DFT results

## exchange reaction Ir(CH₂CHCH₂)(CO)₃(g) + Si₂H₆(g) → IrH(CO)₃(g) + CH₂CHCH₂SiH₂SiH₃(g)
transition-state theory with Eckart tunneling on PW6B95-D3(BJ)//ωB97X-D3(BJ) results
remark: not checked against measurements; part of the path wasn't followed, so the barrier may be higher; one step's saddle wasn't found in DFT
log10 of the high-pressure-limit rate constant (cm³ molecule⁻¹ s⁻¹) at 100 °C: -27.4
log10 of the high-pressure-limit rate constant (cm³ molecule⁻¹ s⁻¹) at 200 °C: -24.7
log10 of the high-pressure-limit rate constant (cm³ molecule⁻¹ s⁻¹) at 300 °C: -22.9
log10 of the high-pressure-limit rate constant (cm³ molecule⁻¹ s⁻¹) at 400 °C: -21.7

## gas-phase metathesis WOCl₄ + SiH₃N(CH₃)₂ → WO(N(CH₃)₂)Cl₃ + SiH₃Cl
transition-state theory with Eckart tunneling on PW6B95-D3(BJ)//ωB97X-D3(BJ) results
remark: not checked against measurements
log10 of the high-pressure-limit rate constant (cm³ molecule⁻¹ s⁻¹) at 100 °C: -18.2
log10 of the high-pressure-limit rate constant (cm³ molecule⁻¹ s⁻¹) at 200 °C: -17.9
log10 of the high-pressure-limit rate constant (cm³ molecule⁻¹ s⁻¹) at 300 °C: -17.6
log10 of the high-pressure-limit rate constant (cm³ molecule⁻¹ s⁻¹) at 400 °C: -17.3

## gas-phase protolysis InCp + HCOOH → In(HCOO) + CpH
transition-state theory with Eckart tunneling on CCSD(T)//ωB97X-D3(BJ) results
remark: the same calculation in ωB97M-V missed its lab check on rates; its basis overbinds saddles with such heavy atoms, so the barrier is probably too low
log10 of the high-pressure-limit rate constant (cm³ molecule⁻¹ s⁻¹) at 100 °C: -21.3
log10 of the high-pressure-limit rate constant (cm³ molecule⁻¹ s⁻¹) at 200 °C: -19.9
log10 of the high-pressure-limit rate constant (cm³ molecule⁻¹ s⁻¹) at 300 °C: -18.8
log10 of the high-pressure-limit rate constant (cm³ molecule⁻¹ s⁻¹) at 400 °C: -18.0

## exchange reaction Ta(CH₃)₃Cl₂(g) + Si₂H₆(g) → TaH(CH₃)₃Cl(g) + SiH₃SiH₂Cl(g)
transition-state theory with Eckart tunneling on ωB97M-V//ωB97X-D3(BJ) results
remark: not checked against measurements
log10 of the high-pressure-limit rate constant (cm³ molecule⁻¹ s⁻¹) at 100 °C: -30.3
log10 of the high-pressure-limit rate constant (cm³ molecule⁻¹ s⁻¹) at 200 °C: -27.0
log10 of the high-pressure-limit rate constant (cm³ molecule⁻¹ s⁻¹) at 300 °C: -24.7
log10 of the high-pressure-limit rate constant (cm³ molecule⁻¹ s⁻¹) at 400 °C: -23.2